{"formula": "3C-GaP", "case": "(N_P + V_P) complex, charge 0, spin 1/2, about C1 symmetry, nucleus: P with 4 Ga at 2.35 to 2.38 Å, 6.16 Å from the atom with the most spin", "xc": "HSE06 hybrid DFT", "remark": "this charge is never the stable one; the isotropic part lacks core polarization", "A_iso(³¹P) [MHz]": 62.9, "³¹P dipolar HFC A_dip (A∥ = A_iso + 2A_dip) [MHz]": 7.37}
{"formula": "zinc-blende InP", "sg": "F-43m", "case": "(O_P + V_In) complex, charge -1, spin 1/2, about Cs symmetry, nucleus: P with 4 In at 2.56 to 2.58 Å, 4.06 Å from the atom with the most spin, mean of 2 alike", "xc": "r²SCAN on HSE06 geometries", "remark": "the isotropic part lacks core polarization", "A_iso(³¹P) [MHz]": 38.5, "³¹P dipolar HFC A_dip (A∥ = A_iso + 2A_dip) [MHz]": 16.2}